Simulation summary

1. In<sub>2</sub>TeSe<sub>4</sub> (C2/m): the study of doping limits (r2SCAN+rVV10, against HSE06's band edges) p-type Fermi level limit above E<sub>v</sub> 0.03 eV
2. V<sub>2</sub>O<sub>3</sub>(SO<sub>4</sub>)<sub>2</sub> (C2/c): the study of doping limits (r2SCAN, against HSE06's band edges) p-type Fermi level limit above E<sub>v</sub> 1.57 eV
3. sodium dysprosium tungstate (P2/c): the study of doping limits (r2SCAN, against HSE06's band edges) p-type Fermi level limit above E<sub>v</sub> 2.13 eV, n-type doping limit below the conduction band minimum 0.46 eV
4. In2TeS2 (I41md): the study of doping limits (r2SCAN+rVV10, against HSE06's band edges) p-type Fermi level limit above E<sub>v</sub> 0.47 eV